## TaPt3 (Pmmn, no. 59)
r²SCAN results
ρλ along the worst axis: 29.5 ×10⁻¹⁶ Ω m²

## Sr2ZnSn3 (P63/mmc, no. 194)
r²SCAN results
formation energy: -0.62 eV atom⁻¹

## ordered BaCu2Sb1.5As0.5 (P-4m2, no. 115)
r²SCAN results
shortest Cu–As bond length: 2.63 Å
shortest Cu–Sb bond length: 2.63 Å
shortest Ba–Cu bond length: 3.50 Å

## BaZn3Al2 (Cmcm, no. 63)
r²SCAN results
CIE 1976 lightness: 85
a* value: -1
b* (CIELAB color): 1
CIELAB chroma: 1

## V8AlGe2 (C2/m, no. 12)
r²SCAN results
size of the Ge NMR quadrupolar coupling CQ: 17.7 MHz
highest ν_NQR(Ge): 2.78 MHz

## C17H14ClFN2O (P-1)
r2SCAN+rVV10 results
formation energy: -0.12 eV atom⁻¹

## Pt6Zn5Si (Immm)
r²SCAN results
density of states at the Fermi level: 0.20 per eV per atom

## CsAg2BrCl2 (P21/m, no. 11)
r2SCAN+rVV10 results
principal component of the electric field gradient at the cesium site: 3.56 ×10²¹ V/m²
electric field gradient asymmetry η at the cesium nucleus: 0.84
size of the Cs NMR quadrupolar coupling CQ: 0.295 MHz
highest ν_NQR(Cs): 0.058 MHz
principal component of the electric field gradient at the silver site: 5.37 ×10²¹ V/m²
electric field gradient asymmetry η at the silver nucleus: 0.74

## Cs3HSe (Pmmn, no. 59)
r2SCAN+rVV10 results
energy spacing of the two uppermost valence bands: 0.00 eV

## Na3Tm2BiTe6 (C2/m)
r2SCAN+rVV10 results
n-type DOS effective mass: 1.4 m₀
NC (300 K): 4.1e+19 cm⁻³
gap to the next-higher conduction band: 0.04 eV
effective mass of holes: 1.3 m₀
mdh*: 2.2 m₀
effective density of states at the valence band edge at 300 K: 8e+19 cm⁻³

## RbLiNbCl6 (P-31c, no. 163)
r2SCAN+rVV10 results
average net Bader charge per Rb atom: 0.89 e
average net Bader charge per Li atom: 0.91 e
average net Bader charge per Nb atom: 2.22 e
average net Bader charge per Cl atom: -0.67 e

## CsCrP2O2Se4S (C2)
r2SCAN+rVV10 results
energy separation to the next valence band of the same spin: 0.33 eV